Computed values

We ran GGA-PBEsol on the band of the antisymmetric C-H stretch of CH3 bonded to N (4 modes per cell) at the reacting site after the step SiMe3* → SiMe2* + Me* (earlier: SiMe3(NMe2) dissociates at its bond to NMe2) on Al(111) with no preadsorbed species (slab model with a cell area of 1.1 nm²) (remark: such values missed their lab check in r2SCAN+rVV10; the product may have lower forms) and found that its intensity-weighted band center in the harmonic approximation is 2972 cm^-1. We ran optB86b-vdW on r²SCAN geometries on solute Ir atoms in Ru1 Ti1 (space group Pm-3m) (chemical potentials bounded by the elemental phases or spontaneous vacancy formation, competing compounds not considered) (remark: the same calculation in r2SCAN missed its lab check; this route is in doubt) and found that its equilibrium Ea for Ru-vacancy-assisted diffusion from the ground-state site, Ru-rich is 6.98 eV, its activation energy for Ti-vacancy-mediated diffusion at equilibrium under Ru-rich conditions, referenced to the most stable site is 5.66 eV, its activation energy for Ru-vacancy-mediated diffusion at equilibrium under Ti-rich conditions, referenced to the most stable site is 5.45 eV and its equilibrium Ea for Ti-vacancy-assisted diffusion from the ground-state site, Ti-rich is 10.24 eV. When potassium diffusion via vacancies in titanium monosilicide (space group Pnma) (substituting for Si, with an Si vacancy partner, cell setting b < c < a, rich conditions bounded by the elemental phases or by spontaneous vacancy formation, other compounds neglected) is calculated with RPBE on r²SCAN geometries (remark: the same calculation in r2SCAN missed its lab check; an upper bound; diffusion in real samples may be far faster), the activation energy for diffusion including vacancy formation in the titanium-rich limit is 1.71 eV and the activation energy for diffusion including vacancy formation in the silicon-rich limit is 3.19 eV. When monolayer CdCl2 on monolayer GaSe in parallel alignment, on sliding from AbbA BcA to AbbA CaB registry (stacking order: bottom → top, anions: uppercase, in-plane lattices: strained to match) is calculated with r²SCAN+rVV10 (remark: not checked against measurements; the shear stress is rough), the peak interlayer shear stress (out of AbbA CaB stacking) is 249 MPa. We ran DD-PBE0 on molecular O2 trapped interstitially in an amorphous In/Ga/Zn oxide, In:Ga:Zn = 2:1:3 (n-type limit with EF at the CBM, vs. O2 gas) (remark: a learned potential made the glass; not checked against measurements, and a related check on crystals missed; without dispersion) and found that its s.d. of the q = -1 defect formation energy (DFE) among sites next to voids is 0.35 eV. We ran HSE on N on Si's site near the interface of pseudomorphic Si0.75Ge0.25 on Si(001) (7.9 Å into the Si0.75Ge0.25 from interface 1, at a site bonded to 1 Ge + 3 Si) (remark: one site in one model; this method missed its lab check; includes rebonding) and found that its vertical CTL from q = +1 to q = 0 with respect to the Si0.75Ge0.25 VBM is 0.52 eV, its E_relax after vertical transition (+1 → 0) is 0.36 eV, its vertical CTL from q = 0 to q = +1 with respect to the Si0.75Ge0.25 VBM is -0.12 eV, its E_relax after vertical transition (0 → +1) is 0.28 eV and its mass-weighted displacement ΔQ between charge states +1 and 0 is 4.7 amu^½ Å. We ran ωB97M-V/C-PCM//B3LYP-D4 on the aqueous cleavage of the Si-O bond of Si(OSiH3)F2-OSiH3 (a cluster model of SiO2) by OH⁻ (4 further explicit waters, etchant at 1 mol/L, associative path) (remark: this method missed its lab check) and found that its Gibbs free energy of the reactant complex relative to the separated reactants at 25 °C is 32.9 kJ mol⁻¹, its ΔG_TS1 referenced to the separate reactants (Si–O bond making and H transfer, T = 25 °C) is 35.4 kJ mol⁻¹, its ΔG(INT) vs. separated reactants (adduct, 25 °C) is -53.4 kJ mol⁻¹, its free energy of the second transition state (Si–O bond breaking) relative to the isolated reactants at 25 °C is 12.1 kJ mol⁻¹ and its Gibbs energy ΔG of the post-reactive complex relative to the reactants at infinite separation (25 °C) is -41.7 kJ mol⁻¹. When a gain peak (mostly the O-H stretch of OH bonded to Ga and Hf) in the infrared difference spectrum (after less before, reacting groups only, field normal to the surface, 20 cm-1 line width) of the step Hf-O-H* + GaMe3 → Hf-O-GaMe2* + CH4 (earlier: HfCl4 binds at O-H and loses Cl as HCl, then H2O replaces the grafted group's Cl with OH, releasing HCl (three times)) on hydroxylated α-cristobalite SiO2(101) (single silanols, 4.9 OH/nm²) (slab model with a cell area of 1.6 nm²) is calculated with r²SCAN+rVV10 (remark: such values missed their lab check in r2SCAN+rVV10; the product may have lower forms), the harm. freq. is 3863 cm^-1. We ran PBE0-D3(BJ) on r²SCAN+rVV10 geometries on the reaction Ge-Se + HCl → Ge-Cl + H-Se of one molecule with one Ge-Se bond in amorphous GeSe (lowest found in a search over such bonds) (remark: the same calculation in r2SCAN+rVV10 missed its lab check on reaction energies; a learned potential made the glass) and found that its E(product) − E(empty glass) − E(free molecule) is -0.22 eV. When the reaction IrCp(CO)2* → Ir(CO)2* + (Cp)* on Ir(100) is calculated with harmonic transition-state theory on r²SCAN+rVV10//rev-vdW-DF2 (remark: the same calculation in rev-vdW-DF2 missed its lab check on barriers; an adsorbate's ring lies on the surface, and has nearly left its metal; it probably has a faster way to split), the decadic logarithm of the forward rate coefficient in s⁻¹ at 200 °C is 5.1, the decadic logarithm of the forward rate coefficient in s⁻¹ at 300 °C is 6.6 and the decadic logarithm of the forward rate coefficient in s⁻¹ at 400 °C is 7.6. When ditungsten nitride (space group I41/amd) is calculated with r²SCAN (remark: not checked against measurements), the area-normalized bulk ballistic conductance G_bal/A along [010] at 300 K is 0.879 ×10¹⁵ S/m². We ran ωB97M-V/C-PCM//B3LYP-D4 on the aqueous cleavage of the Ti-O bond of Ti(OH)3-OTi(OH)3 (a cluster model of TiO2) by HF (6 further explicit waters, etchant at 1 mol/L, a path on which the metal first binds the new group) (remark: this method missed its lab check; the metal has fewer neighbors than in many solids, so may react far more easily than its film; the metal may hold too few waters; ωB97M-V's barriers on metals are below measured ones; forms with a further bridge, which can be much lower, were left out) and found that its Gibbs free energy of activation ΔG‡ at 25 °C for the greatest climb from the reactants or any previously reached minimum is 57.5 kJ mol⁻¹ and its log10 of the pseudo-first-order Eyring rate constant per bond in s⁻¹ at 25 °C and 1 mol/L etchant is 2.7. When the ligand transfer F* + HCl → Cl* + HF, which hands Cl to a top Sn atom (originally bonded to 5 O and 1 F) on fluorinated rutile SnO2(110) slab with 9.3 surface F per nm² (in-plane supercell area: 1.29 nm2) is calculated with transition-state theory on HSE06-D3(BJ)//r²SCAN+rVV10 (remark: r2SCAN+rVV10 missed its lab check on barriers; sensitive to the slab's thickness), the log10 of the rate per empty site in s⁻¹ for gas-phase reactant at 1 Torr crossing the barrier at 150 °C is -5.3, the log10 of the rate per empty site in s⁻¹ for gas-phase reactant at 1 Torr crossing the barrier at 250 °C is -3.9, the log10 of the rate per empty site in s⁻¹ for gas-phase reactant at 1 Torr crossing the barrier at 350 °C is -2.8, the log10 of the rate constant (s⁻¹) from the adsorbed state at 150 °C is 0.3, the log10 of the rate constant (s⁻¹) from the adsorbed state at 250 °C is 2.3 and the log10 of the rate constant (s⁻¹) from the adsorbed state at 350 °C is 3.8. We ran LDA on wurtzite ZnS alloyed with Mg at 4.17% of the cation sites (zero pressure, one Zn46Mg2S48 SQS, single-domain state) (remark: not checked against measurements) and found that its 33 component of the piezoelectric strain tensor d is 2.3 pm/V, its 31 component of the piezoelectric strain tensor d is -1.5 pm/V, its 15 component of the piezoelectric strain tensor d is -4.0 pm/V and its d33,f piezo coefficient of a clamped thin film (c-axis direction) is 1.36 pm/V. When the ligand transfer F* + PCl3 → Cl* + PFCl2, which hands Cl to a top Zn atom (originally bonded to 4 F and 1 O) on fluorinated wurtzite ZnO(10-10), with 11.9 F per nm² (1.34 nm² cell) is calculated with transition-state theory on rev-vdW-DF2//r²SCAN+rVV10 (remark: r2SCAN+rVV10 missed its lab check on barriers; a higher saddle may lie on the way; the barrier may be largely the molecule's release from another site; the surface is metastable, as it has a lower form), the log10 of the rate per empty site in s⁻¹ for gas-phase reactant at 1 Torr crossing the barrier at 150 °C is -2.1, the log10 of the rate per empty site in s⁻¹ for gas-phase reactant at 1 Torr crossing the barrier at 250 °C is -1.6, the log10 of the rate per empty site in s⁻¹ for gas-phase reactant at 1 Torr crossing the barrier at 350 °C is -1.2, the log10 of the rate constant (s⁻¹) from the adsorbed state at 150 °C is 5.3, the log10 of the rate constant (s⁻¹) from the adsorbed state at 250 °C is 6.6 and the log10 of the rate constant (s⁻¹) from the adsorbed state at 350 °C is 7.5. When the sulfur–nitrogen complex (S(P)–N(P)) in zincblende gallium phosphide (charge 0, spin 1/2, about Cs symmetry, nucleus: Ga with 4 P at 2.36 to 2.37 Å, 7.33 Å from the atom with the most spin) is calculated with HSE (remark: this charge is never the stable one), the ∫(ρ↑ − ρ↓) dV over the atom's Voronoi cell is 0.013 electrons, the site-projected net spin of s character (PAW sphere) is 0.005 electrons, the PAW-sphere p spin population of the atom is 0.005 electrons and the d contribution to the site's PAW-sphere spin magnetisation is 0.001 electrons.